Simulation summary

- amorphous GaZnO_x (Ga/Zn = 1/2), O atom (bonded to 2 Ga and 1 Zn at 1.85 to 1.97 Å), quenched structure 6, no defects: r²SCAN with semicore states (remark: such values missed their lab check; a learned potential made the glass) quadrupole coupling C_Q of ¹⁷O 4.80 MHz
- a-InGaZnO (In:Ga:Zn = 4:1:1), O atom (bonded to 4 In; 2.71 Å from the defect) at an O vacancy holding one H (charge -1; as H on metal; the missing O was bonded to 4 In; nearest metals In at 1.8 Å, In at 2.1 Å, In at 2.5 Å, In at 2.5 Å and Ga at 3.4 Å): LAK on r²SCAN geometries (remark: such values missed their lab check; a learned potential made the glass; it may ionize in a larger cell; metals trap two of the electrons, and in HSE06 such forms are almost never as stable as charge +1; the sign means little, as η is near 1) quadrupole coupling C_Q of ¹⁷O -2.32 MHz
- amorphous GaZnO_x (Ga/Zn = 2/1), O atom (bonded to 2 Ga and 1 Zn; 2.49 Å from the defect) at interstitial H (charge -1; as a hydroxyl; nearest metals Ga at 2.3 Å, Zn at 2.5 Å, Ga at 2.7 Å, Zn at 2.8 Å and Ga at 2.9 Å): LAK on r²SCAN geometries (remark: such values missed their lab check; a learned potential made the glass; metals trap two of the electrons) quadrupole coupling C_Q of ¹⁷O 5.82 MHz
- a-InGaZnO (In:Ga:Zn = 10:1:1), O atom (bonded to 2 In and 1 Ga; 3.23 Å from the defect) at an O vacancy holding two H (charge 0; as two H on metals; the missing O was bonded to 2 Ga and 1 Zn; nearest metals Ga at 1.6 Å, Ga at 2.1 Å, Zn at 2.1 Å, Ga at 3.2 Å and In at 3.5 Å): HSE06 on r²SCAN geometries (remark: such values missed their lab check; a learned potential made the glass; includes a lasting rearrangement of the glass) quadrupole coupling C_Q of ¹⁷O 5.26 MHz